{"compound": "amorphous InGaZnO4", "system": "In atom (bonded to 6 O; to 5 O without the defect; 3.83 Å from the defect) at interstitial H (charge -1; as H on metal; nearest metals Ga at 1.6 Å, Zn at 2.0 Å, Ga at 2.8 Å, In at 3.0 Å and Ga at 3.3 Å)", "method": "DFT (r2SCAN)", "remark": "such values missed their lab check, which had only other elements; a learned potential made the glass; usually not the lowest form at this charge; includes a lasting rearrangement of the glass", "¹¹⁵In quadrupole coupling C_Q (eQV_zz/h) [MHz]": 232, "quadrupole asymmetry parameter η": 0.72}
{"compound": "amorphous SiO2 with 4.1 OH per nm²", "system": "reaction O-H* + ZrCl4 → O-ZrCl3* + HCl at a full inhibitor layer of (dimethylamino)trimethylsilane (bound by SiMe3(NMe2) + H* → SiC3H9* + C2H7N; 2.8 per nm²), 1.45 nm² cell", "method": "r²SCAN+rVV10", "remark": "one patch of a glass that a learned potential made; the slab has a lower form", "interatomic distance between the reacting hydrogen and chlorine atoms at the transition state [Å]": 1.40, "interatomic distance between the reacting zirconium and oxygen atoms at the transition state [Å]": 2.06, "interatomic distance between the reacting oxygen and hydrogen atoms at the transition state [Å]": 1.47, "interatomic distance between the reacting zirconium and chlorine atoms at the transition state [Å]": 2.77}